Task: estimate the DFT-r2SCAN result for the (111) face of Cu (#225).
Answer: specific surface energy 1.59 J/m^2
In experiments on Cu (Fm-3m), the mean surface energy is 1.67 J/m² (solid-vapour, used for boundary data at 1065 C).

Q: What does DFT-r2SCAN give for the (110) face of InMg23Sr6 (#225)?
A: The specific surface energy is 0.69 J/m^2.

Q: What does r²SCAN+rVV10 give for the (01-1) face of (C2H6)(CH4)(HCl)2(PBrF2) (#1) (remark: perhaps lowered by a distortion)?
A: The specific surface energy is 0.07 J/m^2.

Task: estimate the DFT-r2SCAN result for the (021) surface of K5Te (Pmmn).
Answer: specific surface energy 0.11 J/m^2

Task: estimate the r²SCAN+rVV10 result for the (010) face of PF3·2HF (#1).
Answer: specific surface energy 0.10 J/m^2

Task: estimate the r²SCAN+rVV10 result for the (112) face of PdBa4P2 (#122).
Answer: specific surface energy 0.67 J/m^2

Q: What does r²SCAN+rVV10 give for the (001) face of La4As2O4S5 (#1) (remark: may be polar)?
A: The specific surface energy is 0.60 J/m^2.

Task: estimate the r²SCAN+rVV10 result for the (112) face of BeGeN2 (#122) (remark: may be polar).
Answer: specific surface energy 3.40 J/m^2

Q: What does DFT-r2SCAN give for the (010) face of AlGaOs (#43)?
A: The specific surface energy is 2.07 J/m^2.

Task: estimate the DFT-r2SCAN result for the (331) face of Nb2Cd2O7 (#227) (remark: may be polar).
Answer: specific surface energy 1.28 J/m^2

Task: estimate the DFT-r2SCAN result for the (041) surface of CaRhIn2 (Cmcm).
Answer: specific surface energy 0.92 J/m^2

Task: estimate the DFT-r2SCAN result for the (210) face of GaNi2O4 (#227).
Answer: specific surface energy 1.62 J/m^2